Ba6AlSbP [P-6] | PBEsol | enthalpy of formation -0.60 eV per atom
ScSbSe3, 2D form, -0.8% biaxial strain in its plane | PET-OMAD-S (machine-learned potential) (remark: without LO-TO splitting) | highest Γ-point phonon frequency 277 cm⁻¹
Lu6TeO12 [R-3] | HSE06 | mean atomic volume 13.0 Å^3/atom
Cs4Ag2AsP [Amm2] | PBEsol | enthalpy of formation -0.35 eV per atom
Sc4O3 [I4/mmm] | MACE-MPA-0 (machine-learned potential) (remark: without LO-TO splitting) | highest Γ-point phonon frequency 371 cm⁻¹
K2ZrCu2S4 [C2/m] | HSE06 | calculated min. direct gap 0.934 eV
K2SiH6 [Fm-3m] | RPA@r2SCAN | enthalpy of formation -0.23 eV per atom
BaFeIrO6 [P312], at 1.5 GPa | r²SCAN (remark: doubtful) | mean atomic volume 14.0 Å^3/atom